Simulation summary

r2SCAN+U predicts that MgSnVCl<sub>6</sub> (#163) has a magnetic moment of 0.0 μB per atom.
HSE06 hybrid DFT gives C<sub>17</sub>H<sub>16</sub>N<sub>2</sub> (#80) a calculated least direct gap of 4.25 eV and a calculated band gap with spin-orbit coupling of 4.25 eV.
r2SCAN meta-GGA gives AuSn<sub>2</sub>As (#166) an electrons per atom (filled shells, Au 5d) of 9.6, a band centre from the Fermi level (filled shells, Au 5d) of -4.82 eV, an electrons per atom (filled shells, Sn 5s) of 1.7, a band centre from the Fermi level (filled shells, Sn 5s) of -6.77 eV, an electrons per atom (filled shells, Sn 5p) of 2.3 and a band centre from the Fermi level (filled shells, Sn 5p) of -3.64 eV.
r2SCAN meta-GGA predicts that Sm3BiO3 (C2/m) has a volume of 20 Å³ per atom.